Computed values

- paraelectric lithium niobate, wavelength: 193: HSE06 real part of the complex refractive index at 193 nm from HSE06 bands 2.41, HSE06 birefringence at 193 nm 0.262
- MoO3 (Pmc21), wavelength: 193: HSE06 real part of the complex refractive index at 193 nm from HSE06 bands 1.79, HSE06 birefringence at 193 nm 0.723
- tellurium dioxide (P4_12_12, tetragonal), wavelength: 193: HSE06 real part of the complex refractive index at 193 nm from HSE06 bands 2.37, HSE06 birefringence at 193 nm 0.450
- MgMo2S4 (P-1, triclinic), wavelength: 193: HSE06 real part of the complex refractive index at 193 nm from HSE06 bands 2.59, HSE06 birefringence at 193 nm 1.133
- FeCrWO6 (P312, trigonal), wavelength: 193: HSE06 real part of the complex refractive index at 193 nm from HSE06 bands 2.06, HSE06 birefringence at 193 nm 0.105
- scheelite-type yttrium chromate(V), wavelength: 193: HSE06 real part of the complex refractive index at 193 nm from HSE06 bands 2.24, HSE06 birefringence at 193 nm 0.429
- Li3SmI6 (C2/m, monoclinic), wavelength: 193: HSE06 real part of the complex refractive index at 193 nm from HSE06 bands 2.54, HSE06 birefringence at 193 nm 0.106
- tantalum oxynitride (Pbca, orthorhombic), wavelength: 193: HSE06 real part of the complex refractive index at 193 nm from HSE06 bands 2.23, HSE06 birefringence at 193 nm 0.301
- Tl3MoF6 (R-3, rhombohedral), wavelength: 193: HSE06 real part of the complex refractive index at 193 nm from HSE06 bands 2.10, HSE06 birefringence at 193 nm 1.558
- Ba3Mg2As2F4 (I4/mmm, tetragonal), wavelength: 193: HSE06 real part of the complex refractive index at 193 nm from HSE06 bands 1.06, HSE06 birefringence at 193 nm 0.425
- LuBi3O6 (P2/c), wavelength: 193: HSE06 real part of the complex refractive index at 193 nm from HSE06 bands 2.44, HSE06 birefringence at 193 nm 0.282
- Li3LuAt6 (C2/m, monoclinic), wavelength: 193: HSE06 real part of the complex refractive index at 193 nm from HSE06 bands 2.35, HSE06 birefringence at 193 nm 0.254
- double perovskite bismuth iron chromium oxide, wavelength: 193: HSE06 real part of the complex refractive index at 193 nm from HSE06 bands 2.74, HSE06 birefringence at 193 nm 0.003